SrBi2O6 [P-31m], (0001) surface by r²SCAN+rVV10 → semilocal ionisation energy 5.75 eV, semilocal electron affinity 3.97 eV
tetragonal MgHgGeS4(110) [I-4] by r²SCAN → semilocal ionisation energy 7.75 eV, semilocal electron affinity 5.71 eV
defect chalcopyrite HgAl2Se4(100) by r²SCAN+rVV10 → semilocal ionisation energy 6.87 eV, semilocal electron affinity 4.91 eV
PdSnF8 [C2/m], (100) surface by r²SCAN+rVV10 → semilocal ionisation energy 9.79 eV, semilocal electron affinity 8.78 eV
In2AlTeI3 [P21], (10-1) surface by r²SCAN+rVV10 → semilocal ionisation energy 4.89 eV, semilocal electron affinity 3.37 eV
rutile GeO2(100), atoms: as cut by r²SCAN+rVV10 → semilocal ionisation energy 8.29 eV, semilocal electron affinity 5.72 eV
Tl3IBr2 [P4/mmm], (110) surface by r²SCAN+rVV10 → semilocal ionisation energy 5.72 eV, semilocal electron affinity 3.60 eV
orthorhombic Pb2Ti7SnO20(010) [Cmm2], against: ZnO by r²SCAN+rVV10 → semilocal ionisation energy 7.45 eV, semilocal electron affinity 5.89 eV
TaS2Cl2 [P-1], (001) surface by r²SCAN+rVV10 → semilocal ionisation energy 5.49 eV, semilocal electron affinity 3.86 eV
2H-LiNbS2(0001), against: TiO2 by r²SCAN+rVV10 → semilocal ionisation energy 2.00 eV, semilocal electron affinity 1.10 eV
CdSnO3 [Pnma], (001) surface by r²SCAN+rVV10 → semilocal ionisation energy 6.44 eV, semilocal electron affinity 4.79 eV
monoclinic BiInP2S6(10-1) [P21] by r²SCAN+rVV10 → semilocal ionisation energy 5.52 eV, semilocal electron affinity 3.91 eV
orthorhombic PICl4(010) [Pbcm] by r²SCAN+rVV10 → semilocal ionisation energy 5.56 eV, semilocal electron affinity 3.24 eV
α-ZrNI(001) by r²SCAN+rVV10 → semilocal ionisation energy 6.08 eV, semilocal electron affinity 4.45 eV
rhombohedral CaTiBr6(0001) [R3] by r²SCAN+rVV10 → semilocal ionisation energy 7.28 eV, semilocal electron affinity 5.52 eV
MgSeO3 [R-3], (0001) surface by r²SCAN+rVV10 → semilocal ionisation energy 5.91 eV, semilocal electron affinity 1.44 eV
orthorhombic TlCuHfSe3(010) [Cmcm] by r²SCAN+rVV10 → semilocal ionisation energy 3.98 eV, semilocal electron affinity 3.28 eV
tetragonal Hg3In2Ga4S12(100) [I-4] by r²SCAN+rVV10 → semilocal ionisation energy 6.74 eV, semilocal electron affinity 4.89 eV
LiInGeO4 [P4122], (112) surface by r²SCAN+rVV10 → semilocal ionisation energy 7.98 eV, semilocal electron affinity 5.01 eV
tetragonal PbHf3Si4O16(100) [P-4m2] by r²SCAN+rVV10 → semilocal ionisation energy 8.24 eV, semilocal electron affinity 5.80 eV
monoclinic HfO(TeO3) [P21/c], (100) surface by r²SCAN+rVV10 → semilocal ionisation energy 5.88 eV, semilocal electron affinity 1.81 eV